Computed values

## Ti2CN [P4/mmm, no. 123], vanadium substituting for titanium (next to 4 C and 2 N), 1 in 16
PBE results
density of states within about 0.4 eV of the Fermi level: 0.332 states/eV per atom

## InB2N3 [R-3c, no. 167], two-dimensional (2D) nanosheet, 2 layers
HSE06@PBE results
theoretical band gap: 3.63 eV

## SiGeCO2 [C2221]
PBE+D3(BJ) results
density: 4.214 g/cm³
mean distance to the nearest neighbour: 1.739 Å
lattice constant a: 4.302 Å
lattice constant b: 12.31 Å
lattice constant c: 4.306 Å
mean distance from Ge to its 4 nearest neighbours: 1.885 Å

## AlNbO4 [Pbcn], (010) surface, 11.3 Å film
r²SCAN+rVV10 results
surface energy: 1.43 J/m2

## LiH [Fm-3m], (001) surface, 10.1 Å film
rSCAN results
ionization energy: 4.36 eV

## chromatite (calcium chromate)
PBE results
static permittivity: 9.0

## rock-salt niobium monocarbide [Fm-3m, no. 225], molybdenum substituting for niobium, 1 in 16
PET-MAD-S 1.6 (machine-learned potential) results
substitution energy: 1.56 eV

## ordered Ge0.5Si0.5O2 [P2_1, no. 4], neutral vacant silicon site, 24-atom cell, from the pure elements
PBEsol results
defect formation energy: 15.09 eV

## rutile MgF2 [P42/mnm], H substituting for F, 1 in 16
PBE+D3(BJ) results
remark: doubtful: it includes the strain energy of another functional's geometry
substitution energy: 5.04 eV

## Li2TaNbO6 [C2]
LDA results
volume: 11.4 Å³/atom

## PdNiAl3 [P3m1, no. 156], (11-20) slab, 6.1 Å film
LDA results
surface energy: 1.75 J/m2

## ReWMoO9 [P2/m, no. 10]
PBE results
density: 5.550 g/cm³
mean distance to the nearest neighbour: 1.900 Å
lattice constant a: 7.420 Å
lattice constant b: 3.814 Å
lattice constant c: 7.430 Å
β of the conventional cell: 119.8 °

## ordered Cd0.5Zn0.5S [P3m1, no. 156]
HSEsol results
theoretical widest gap near the Fermi level: 2.358 eV
theoretical gap between filled and empty levels: 2.358 eV

## Pt2Bi3Sb [R-3, no. 148], (0001) slab, 4.0 Å film
r²SCAN results
surface energy: 0.43 J/m2

## BiSbI6, sheet
PBE results
electron affinity: 4.03 eV

## NaInTe2 [I4/mcm, no. 140]
PBEsol results
mean electron mass: 0.21 m_e